Simulation summary

Task: estimate the r²SCAN+rVV10 shifted to the HSE06 gap result for triclinic C$_{20}$H$_{24}$N$_4$O$_8$ (P-1, no. 2).
Answer: long-wavelength limit of the optical refractive index n$_∞$ 1.73, high-frequency relative permittivity 3.01, refractive index at a wavelength of 589 nm 1.78, optical anisotropy Δn in the long-wavelength limit 0.371, optical birefringence at 589 nm 0.427 and reciprocal dispersive power 19

Task: estimate the r²SCAN+U shifted to the HSE06 gap result for orthorhombic Fr$_3$VCl$_6$·4H$_2$O (Immm, no. 71).
Answer: long-wavelength limit of the optical refractive index n$_∞$ 1.59, high-frequency relative permittivity 2.51, refractive index at a wavelength of 589 nm 1.60, optical anisotropy Δn in the long-wavelength limit 0.043, optical birefringence at 589 nm 0.045 and reciprocal dispersive power 51

Task: estimate the r²SCAN shifted to the HSE06 gap + SOC result for Pa2O4Se (R-3m).
Answer: long-wavelength limit of the optical refractive index n$_∞$ 3.00, high-frequency relative permittivity 9.03, refractive index at a wavelength of 589 nm 3.47, optical anisotropy Δn in the long-wavelength limit 0.031, optical birefringence at 589 nm 0.233 and photon energy at which the direct absorption coefficient reaches 1 μm⁻¹ 1.51 eV

Task: estimate the r²SCAN+U shifted to the HSE06 gap result for tetragonal CrLi$_6$Br$_8$ (I4/mmm, no. 139).
Answer: long-wavelength limit of the optical refractive index n$_∞$ 1.79, high-frequency relative permittivity 3.22, refractive index at a wavelength of 589 nm 1.83, optical anisotropy Δn in the long-wavelength limit 0.020, optical birefringence at 589 nm 0.015 and photon energy at which the direct absorption coefficient reaches 1 μm⁻¹ 2.73 eV

Task: estimate the r²SCAN shifted to the HSE06 gap result for YAg5Cl8 (I-4).
Answer: long-wavelength limit of the optical refractive index n$_∞$ 1.99, high-frequency relative permittivity 3.97, refractive index at a wavelength of 589 nm 2.04, optical anisotropy Δn in the long-wavelength limit 0.014, optical birefringence at 589 nm 0.016 and reciprocal dispersive power 29

Task: estimate the r²SCAN+rVV10 shifted to the HSE06 gap result for monoclinic NpTl$_2$Cl$_4$F$_2$ (C2/m, no. 12).
Answer: long-wavelength limit of the optical refractive index n$_∞$ 1.88, high-frequency relative permittivity 3.53, refractive index at a wavelength of 589 nm 1.92, optical anisotropy Δn in the long-wavelength limit 0.092, optical birefringence at 589 nm 0.102 and reciprocal dispersive power 34

Q: What does r²SCAN+rVV10 shifted to the HSE06 gap give for monoclinic Tl$_2$CsClF$_2$ (P2$_1$/m, no. 11)?
A: The long-wavelength limit of the optical refractive index n$_∞$ is 1.88, the high-frequency relative permittivity is 3.55, the refractive index at a wavelength of 589 nm is 1.95, the optical anisotropy Δn in the long-wavelength limit is 0.078, the optical birefringence at 589 nm is 0.098 and the reciprocal dispersive power is 19.

Q: What does r²SCAN shifted to the HSE06 gap give for tetragonal IrZnSbO$_6$ (P4$_2$nm, no. 102)?
A: The long-wavelength limit of the optical refractive index n$_∞$ is 2.57, the high-frequency relative permittivity is 6.60, the refractive index at a wavelength of 589 nm is 3.62, the optical anisotropy Δn in the long-wavelength limit is 0.110, the optical birefringence at 589 nm is 0.017 and the photon energy at which the direct absorption coefficient reaches 1 μm⁻¹ is 1.90 eV.

Q: What does r²SCAN+rVV10 shifted to the HSE06 gap give for orthorhombic RhK$_2$Br$_5$ (Cmcm, no. 63)?
A: The long-wavelength limit of the optical refractive index n$_∞$ is 2.09, the high-frequency relative permittivity is 4.37, the refractive index at a wavelength of 589 nm is 2.48, the optical anisotropy Δn in the long-wavelength limit is 0.303, the optical birefringence at 589 nm is 0.876 and the photon energy at which the direct absorption coefficient reaches 1 μm⁻¹ is 2.23 eV.

Task: estimate the r²SCAN shifted to the HSE06 gap result for triclinic Hf$_3$Sc$_4$O$_{12}$ (P1, no. 1).
Answer: long-wavelength limit of the optical refractive index n$_∞$ 2.03, high-frequency relative permittivity 4.12, refractive index at a wavelength of 589 nm 2.06, optical anisotropy Δn in the long-wavelength limit 0.026, optical birefringence at 589 nm 0.028 and reciprocal dispersive power 45

Task: estimate the r²SCAN shifted to the HSE06 gap result for SrCu(HF2)F4 (P-1).
Answer: long-wavelength limit of the optical refractive index n$_∞$ 1.57, high-frequency relative permittivity 2.46, refractive index at a wavelength of 589 nm 1.60, optical anisotropy Δn in the long-wavelength limit 0.254, optical birefringence at 589 nm 0.285 and reciprocal dispersive power 28

Task: estimate the r²SCAN shifted to the HSE06 gap result for triclinic ZnBiO$_3$ (P-1, no. 2).
Answer: long-wavelength limit of the optical refractive index n$_∞$ 2.43, high-frequency relative permittivity 5.89, refractive index at a wavelength of 589 nm 2.79, optical anisotropy Δn in the long-wavelength limit 0.160, optical birefringence at 589 nm 0.342 and photon energy at which the direct absorption coefficient reaches 1 μm⁻¹ 2.31 eV

Task: estimate the r²SCAN+rVV10 shifted to the HSE06 gap result for monoclinic PSe (C2/m, no. 12).
Answer: long-wavelength limit of the optical refractive index n$_∞$ 2.79, high-frequency relative permittivity 7.81, refractive index at a wavelength of 589 nm 3.13, optical anisotropy Δn in the long-wavelength limit 0.754, optical birefringence at 589 nm 0.871 and photon energy at which the direct absorption coefficient reaches 1 μm⁻¹ 2.12 eV

Q: What does r²SCAN+U+rVV10 shifted to the HSE06 gap give for Cr(BF4)Cl (C2/m)?
A: The long-wavelength limit of the optical refractive index n$_∞$ is 1.50, the high-frequency relative permittivity is 2.26, the refractive index at a wavelength of 589 nm is 1.52, the optical anisotropy Δn in the long-wavelength limit is 0.086, the optical birefringence at 589 nm is 0.093 and the reciprocal dispersive power is 61.

Q: What does r²SCAN+U shifted to the HSE06 gap give for hexagonal NiKCl$_3$ (P6$_3$/mmc, no. 194)?
A: The long-wavelength limit of the optical refractive index n$_∞$ is 1.74, the high-frequency relative permittivity is 3.02, the refractive index at a wavelength of 589 nm is 1.77, the optical anisotropy Δn in the long-wavelength limit is 0.033, the optical birefringence at 589 nm is 0.037 and the reciprocal dispersive power is 35.

Task: estimate the r²SCAN+U shifted to the HSE06 gap result for O'3-NiNaO$_2$ (C2/m, no. 12).
Answer: long-wavelength limit of the optical refractive index n$_∞$ 2.23, high-frequency relative permittivity 4.97, refractive index at a wavelength of 589 nm 2.42, optical anisotropy Δn in the long-wavelength limit 0.527, optical birefringence at 589 nm 0.623 and photon energy at which the direct absorption coefficient reaches 1 μm⁻¹ 2.54 eV

Task: estimate the r²SCAN shifted to the HSE06 gap result for orthorhombic CuY$_2$FrS$_4$ (Cmcm, no. 63).
Answer: long-wavelength limit of the optical refractive index n$_∞$ 2.37, high-frequency relative permittivity 5.62, refractive index at a wavelength of 589 nm 2.53, optical anisotropy Δn in the long-wavelength limit 0.120, optical birefringence at 589 nm 0.154 and photon energy at which the direct absorption coefficient reaches 1 μm⁻¹ 3.33 eV

Task: estimate the r²SCAN+U shifted to the HSE06 gap result for monoclinic MoMgLa$_2$O$_6$ (P2$_1$/c, no. 14).
Answer: long-wavelength limit of the optical refractive index n$_∞$ 2.19, high-frequency relative permittivity 4.81, refractive index at a wavelength of 589 nm 2.25, optical anisotropy Δn in the long-wavelength limit 0.034, optical birefringence at 589 nm 0.100 and photon energy at which the direct absorption coefficient reaches 1 μm⁻¹ 1.97 eV

Task: estimate the r²SCAN+rVV10 shifted to the HSE06 gap result for rhombohedral Tl$_2$AtBr (R-3m, no. 166).
Answer: long-wavelength limit of the optical refractive index n$_∞$ 2.43, high-frequency relative permittivity 5.91, refractive index at a wavelength of 589 nm 2.67, optical anisotropy Δn in the long-wavelength limit 0.012, optical birefringence at 589 nm 0.006 and photon energy at which the direct absorption coefficient reaches 1 μm⁻¹ 2.38 eV

Q: What does r²SCAN+rVV10 shifted to the HSE06 gap give for trigonal Sr$_2$BaCs$_3$Br$_9$ (P-3m1, no. 164)?
A: The long-wavelength limit of the optical refractive index n$_∞$ is 1.66, the high-frequency relative permittivity is 2.75, the refractive index at a wavelength of 589 nm is 1.69, the optical anisotropy Δn in the long-wavelength limit is 0.008, the optical birefringence at 589 nm is 0.009 and the reciprocal dispersive power is 35.

Task: estimate the r²SCAN+rVV10 shifted to the HSE06 gap result for Mg2HgSe3 (Cc).
Answer: long-wavelength limit of the optical refractive index n$_∞$ 2.36, high-frequency relative permittivity 5.58, refractive index at a wavelength of 589 nm 2.62, optical anisotropy Δn in the long-wavelength limit 0.023, optical birefringence at 589 nm 0.072 and photon energy at which the direct absorption coefficient reaches 1 μm⁻¹ 2.25 eV

Task: estimate the r²SCAN+U shifted to the HSE06 gap result for CsGaCrF6 (Imma).
Answer: long-wavelength limit of the optical refractive index n$_∞$ 1.49, high-frequency relative permittivity 2.21, refractive index at a wavelength of 589 nm 1.50, optical anisotropy Δn in the long-wavelength limit 0.010, optical birefringence at 589 nm 0.007 and reciprocal dispersive power 43

Q: What does r²SCAN+U+rVV10 shifted to the HSE06 gap give for monoclinic NiCdCl$_4$ (C2/m, no. 12)?
A: The long-wavelength limit of the optical refractive index n$_∞$ is 1.87, the high-frequency relative permittivity is 3.51, the refractive index at a wavelength of 589 nm is 1.91, the optical anisotropy Δn in the long-wavelength limit is 0.060, the optical birefringence at 589 nm is 0.065 and the reciprocal dispersive power is 35.

Task: estimate the r²SCAN shifted to the HSE06 gap + SOC result for orthorhombic Bi$_2$AgSbS$_5$ (Cmc2$_1$, no. 36).
Answer: long-wavelength limit of the optical refractive index n$_∞$ 3.60, high-frequency relative permittivity 12.9, refractive index at a wavelength of 589 nm 4.23, optical anisotropy Δn in the long-wavelength limit 0.411, optical birefringence at 589 nm 0.623 and photon energy at which the direct absorption coefficient reaches 1 μm⁻¹ 0.92 eV

Task: estimate the r²SCAN shifted to the HSE06 gap result for NaZnMoO4(OH) (Pnma).
Answer: long-wavelength limit of the optical refractive index n$_∞$ 1.88, high-frequency relative permittivity 3.52, refractive index at a wavelength of 589 nm 1.92, optical anisotropy Δn in the long-wavelength limit 0.036, optical birefringence at 589 nm 0.040 and reciprocal dispersive power 32

Q: What does r²SCAN shifted to the HSE06 gap give for monoclinic PaLi$_2$S$_3$ (C2/m, no. 12)?
A: The long-wavelength limit of the optical refractive index n$_∞$ is 2.30, the high-frequency relative permittivity is 5.30, the refractive index at a wavelength of 589 nm is 2.48, the optical anisotropy Δn in the long-wavelength limit is 0.102, the optical birefringence at 589 nm is 0.237 and the photon energy at which the direct absorption coefficient reaches 1 μm⁻¹ is 1.96 eV.

Task: estimate the r²SCAN shifted to the HSE06 gap + SOC result for cubic Sn$_3$PbCs$_4$Cl$_{12}$ (Im-3m, no. 229).
Answer: long-wavelength limit of the optical refractive index n$_∞$ 2.20, high-frequency relative permittivity 4.85, refractive index at a wavelength of 589 nm 2.31, photon energy at which the direct absorption coefficient reaches 1 μm⁻¹ 0.96 eV, computed absorption onset relative to the band gap 0.12 eV and photon energy at which the direct absorption coefficient reaches 10 μm⁻¹ 2.26 eV

Q: What does r²SCAN+rVV10 shifted to the HSE06 gap give for monoclinic C$_{12}$H$_{22}$F$_3$OP (Cc, no. 9)?
A: The long-wavelength limit of the optical refractive index n$_∞$ is 1.61, the high-frequency relative permittivity is 2.58, the refractive index at a wavelength of 589 nm is 1.63, the optical anisotropy Δn in the long-wavelength limit is 0.076, the optical birefringence at 589 nm is 0.093 and the reciprocal dispersive power is 42.

Task: estimate the r²SCAN+U shifted to the HSE06 gap result for triclinic Mn$_2$NbV$_3$P$_6$O$_{24}$ (P1, no. 1).
Answer: long-wavelength limit of the optical refractive index n$_∞$ 1.79, high-frequency relative permittivity 3.20, refractive index at a wavelength of 589 nm 1.84, optical anisotropy Δn in the long-wavelength limit 0.071, optical birefringence at 589 nm 0.094 and photon energy at which the direct absorption coefficient reaches 1 μm⁻¹ 2.78 eV

Task: estimate the r²SCAN shifted to the HSE06 gap result for orthorhombic GaZnNa$_2$F$_8$ (Cmmm, no. 65).
Answer: long-wavelength limit of the optical refractive index n$_∞$ 1.66, high-frequency relative permittivity 2.75, refractive index at a wavelength of 589 nm 1.83, optical anisotropy Δn in the long-wavelength limit 0.197, optical birefringence at 589 nm 0.559 and photon energy at which the direct absorption coefficient reaches 1 μm⁻¹ 1.72 eV

Task: estimate the r²SCAN shifted to the HSE06 gap result for hexagonal In$_3$Ta$_3$O$_{12}$B$_2$ (P-62m, no. 189).
Answer: long-wavelength limit of the optical refractive index n$_∞$ 2.27, high-frequency relative permittivity 5.17, refractive index at a wavelength of 589 nm 2.38, optical anisotropy Δn in the long-wavelength limit 0.031, optical birefringence at 589 nm 0.043 and photon energy at which the direct absorption coefficient reaches 1 μm⁻¹ 2.98 eV

Q: What does r²SCAN+rVV10 shifted to the HSE06 gap give for orthorhombic AgRb$_4$Br$_3$ (Cmmm, no. 65)?
A: The long-wavelength limit of the optical refractive index n$_∞$ is 1.81, the high-frequency relative permittivity is 3.27, the refractive index at a wavelength of 589 nm is 1.99, the optical anisotropy Δn in the long-wavelength limit is 0.048, the optical birefringence at 589 nm is 0.194 and the photon energy at which the direct absorption coefficient reaches 1 μm⁻¹ is 2.53 eV.